antipolar orthorhombic (Pbca) ZrO2 with Si on 6.25% of the cation sites, clamped to the polar phase's (001) plane at +1% biaxial strain, in its own lowest orientation, one quasi-random Zr30Si2O64 cell | HSE06 on r2SCAN+rVV10 geometries (remark: not checked against measurements) | ΔE relative to the m-phase film 115.8 meV per formula unit